First-principles data

Co3Mn3Sn2O16 [Cm] | r2SCAN+U | m_e* 11.00 mₑ
copper titanium telluride Cu4TiTe4 [I-42m] | r2SCAN meta-GGA | m_e* 1.00 mₑ
potassium lithium indium phosphide K2LiInP2 [Ibam] | r2SCAN+rVV10 | m_e* 0.47 mₑ
BaCaZr8(PO4)12 [P-1] | r2SCAN meta-GGA | m_e* 16.00 mₑ
Ca6P3N [R-3] | r2SCAN+rVV10 | m_e* 0.32 mₑ
TlLaP2S6 [P21/c] | r2SCAN+rVV10 | m_e* 3.80 mₑ
Sr5Mn2N6 [C2/c] | r2SCAN meta-GGA | m_e* 0.84 mₑ
lithium thallium neptunium selenide LiTlNpSe3 [Cmcm] | r2SCAN+rVV10 | m_e* 3.20 mₑ
potassium sodium phosphide KNa2P [Pmmn] | r2SCAN+rVV10 | m_e* 0.17 mₑ
cesium potassium indium fluoride CsK2In3F12 [R-3m] | r2SCAN meta-GGA | m_e* 0.65 mₑ
potassium samarium fluoride K3SmF6 [P21/c] | r2SCAN meta-GGA | m_e* 0.59 mₑ
strontium ytterbium molybdenum oxide Sr2YbMoO6 [P21/c] | r2SCAN+U | m_e* 11.00 mₑ
C7H5O2Cl [P21] | r2SCAN+rVV10 | m_e* 5.10 mₑ
cesium potassium ruthenium oxide Cs3KRu2O8 [P-3m1] | r2SCAN meta-GGA | m_e* 20.00 mₑ
silver bismuth sulfide AgBiS2 [R-3m] | r2SCAN+rVV10 | m_e* 0.30 mₑ
BaMn(SO4)2 [R-3] | r2SCAN+U | m_e* 0.66 mₑ